First-principles data

OH-terminated a-InGaZnO4, reconstructed, with 1.7 F/nm² substituted for OH, recoil ejection of F from the surface, kick along the outward normal to the F atom, which has 1 F-In bond to the surface and lies 0.55 Å below the highest atom, 1.16 nm² cell at 0 K by HSE06 on r2SCAN geometries (remark: not checked against measurements; a learned potential made the glass) → frozen-atom removal energy (to take neutral F far away with every atom frozen) 5.09 eV
CuCl(110), ligand transfer Cl* + Zn(C2H5)2 → C2H5* + ZnCl(C2H5), which hands C2H5 to a top Cu atom (originally bonded to 3 Cl), 1.60 nm² cell by r2SCAN+rVV10 (remark: other bonds change too; the product has a lower form; the whole slab distorted, so it may not be the real surface) → zero-point correction to the reaction energy (from the separated reactants to the separated products) 0.00 eV
free-standing rutile (P42/mnm) GeO2(110) slab with 6 cation layers, 2×1 cell, bare, doped with 2 La for Ge and 1 O vacancy per 36 Å² cell, dopants in the outermost cation layer by r2SCAN+rVV10 (remark: this method missed its lab check) → segregation energy from the film's middle (negative if favorable) -1.116 eV per La
amorphous gallium zinc oxide with an atomic Ga:Zn ratio of 2:1, O atom (bonded to 3 Ga; to 2 Ga and 1 Zn without the defect; 1.49 Å from the defect) at an O vacancy (charge +2; the missing O was bonded to 3 Ga; nearest metals Ga at 1.7 Å, Ga at 1.9 Å, Ga at 2.5 Å, Ga at 3.3 Å and Zn at 3.3 Å) by r²SCAN (remark: such values missed their lab check; a learned potential made the glass; includes a lasting rearrangement of the glass) → quadrupole coupling C_Q of ¹⁷O 6.30 MHz, field-gradient asymmetry η 0.37
β-Ga2O3 [C2/m], As on Ga's site, on the Ga site with 6 O neighbours at a mean 2.00 Å, net spin 1 μB at charge +1 and 0 μB at charge 0, in a metastable form at charge +1 by DD-r2SCAN (remark: one charge is never the lowest (negative U); the host also self-traps holes; such barriers missed their lab check, and real ones can be far lower) → classical capture barrier from the configuration-coordinate curves (hole capture at charge 0) 1.04 eV, Marcus capture barrier (hole capture at charge 0) 0.67 eV
monoclinic HfO2 [P21/c], Si on Hf's site next to Si on Hf's site, net spin 1 μB at charge +1 and 0 μB at charge 0 by HISS (remark: this method missed its lab check) → transition level above valence band (+1/0) 1.37 eV, transition level below conduction band (+1/0) 5.20 eV
gaseous Y(iPr-fmd)3⁺, doublet, cation of: tris(N,N'-diisopropylformamidinato)yttrium by ωB97X-D3(BJ) → shortest Y-N distance (center to ligand) 2.281 Å, longest Y-N distance (center to ligand) 2.517 Å, smallest N-Y-N angle 52 degrees, largest N-Y-N angle 167 degrees
pre-reactive complex of the gas-phase protonolysis reaction WOF4 + CH3CH(CH3)OH -> WO(CH3CH(CH3)O)F3 + HF, singlet by PBE0-D3(BJ)//ωB97X-D3(BJ) (remark: not checked against measurements) → enthalpy at 298 K relative to the separated reactants -86.5 kJ/mol